At the optB88-vdW//r2SCAN+rVV10 level, bis(cyclopentadienyl)cobalt adsorbed on a full inhibitor layer of (dimethylamino)trimethylsilane (bound by SiMe3(NMe2) + H* → SiC3H9* + C2H7N; 2.8 per nm²), less one molecule per cell, on non-crystalline SiO2 with 4.1 surface OH groups per square nanometer (1.45 nm² of surface per supercell) (remark: not checked against measurements; one patch of a glass that a learned potential made; the slab has a lower form) shows a molecular adsorption energy (negative if bound) of -0.94 eV. At the rev-vdW-DF2//r2SCAN+rVV10 level, tricarbonyl(trimethylenemethane)ruthenium adsorbed on a full inhibitor layer of (dimethylamino)trimethylsilane (bound by SiMe3(NMe2) + H* → SiC3H9* + C2H7N; 2.7 per nm²), less one molecule per cell, on non-crystalline Al2O3 with 7.2 surface OH groups per square nanometer (1.11 nm² of surface per supercell) (remark: not checked against measurements; one patch of a glass that a learned potential made; the slab has a lower form) shows a molecular adsorption energy (negative if bound) of -0.59 eV. At the r2SCAN+rVV10 level, N,N-dimethylaniline adsorbed on clean (0001) facet of Ru (1.01 nm² of surface per supercell) shows a molecular adsorption energy (negative if bound) of -3.63 eV. At the rev-vdW-DF2//r2SCAN+rVV10 level, TaCl5 adsorbed on a full inhibitor layer of aniline (bound by aniline → C6H6N* + ½ H2; 2.6 per nm²), less one molecule per cell, on clean (110) facet of Mo (1.54 nm² of surface per supercell) (remark: not checked against measurements) shows a molecular adsorption energy (negative if bound) of -3.46 eV. At the HSE06-D3(BJ)//r2SCAN+rVV10 level, tetrakis(dimethylamido)hafnium adsorbed on hydroxylated m-HfO2(-111) (2.3 terminal OH/nm², 2.3 bridging OH/nm²) (1.31 nm² of surface per supercell) (remark: not checked against measurements) shows a molecular adsorption energy (negative if bound) of -3.15 eV. According to rev-vdW-DF2//r2SCAN+rVV10, tris(acetylacetonato)ruthenium adsorbed on a full inhibitor layer of acetic acid (bound by AcOH + NH2* → C2H3O2* + NH3; 4.3 per nm²), less one molecule per cell, on amorphous Si3N4 with 4.3 NH2 and 4.3 NH per nm² (1.16 nm² cell) (remark: not checked against measurements; one patch of a glass that a learned potential made; the slab has a lower form) has a molecular adsorption energy (negative if bound) of -1.06 eV. At the r2SCAN+rVV10 level, bis(cyclopentadienyl)dimethylhafnium adsorbed on a full inhibitor layer of (dimethylamino)trimethylsilane (bound by SiMe3(NMe2) → SiC5H14N* + ½ H2; 2.0 per nm²) on clean (110) facet of W (1.48 nm² of surface per supercell) (remark: not checked against measurements) shows a molecular adsorption energy (negative if bound) of -0.65 eV. At the r2SCAN+rVV10 level, tetrakis(dimethylamido)titanium adsorbed on a full inhibitor layer of aniline (bound by aniline + OH* → C6H6N* + H2O; 2.7 per nm²) on non-crystalline TiO2 with 4.1 surface OH groups per square nanometer (1.46 nm² of surface per supercell) (remark: not checked against measurements; it binds more strongly between the inhibitors; one patch of a glass that a learned potential made) shows a molecular adsorption energy (negative if bound) of -1.13 eV. According to r2SCAN+rVV10, pyrrole adsorbed on bare Cu(111) (0.88 nm² cell) has a molecular adsorption energy (negative if bound) of -0.90 eV. At the r2SCAN+rVV10 level, tetrakis(dimethylamido)zirconium adsorbed on a full inhibitor layer of butanethiol (bound by BuSH → C4H9S* + ½ H2; 5.6 per nm²) on clean TiN(100) (1.78 nm² of surface per supercell) (remark: not checked against measurements; the reference layer relaxed to a lower form) shows a molecular adsorption energy (negative if bound) of -0.56 eV. According to rev-vdW-DF2//r2SCAN+rVV10, aniline adsorbed on hydroxylated hexagonal La2O3(0001) (10.0 OH/nm²) (1.20 nm² of surface per supercell) (remark: not checked against measurements; includes a rearrangement of the surface; the slab has a lower form; the surface has many forms, and lower ones may exist) has a molecular adsorption energy (negative if bound) of -0.91 eV.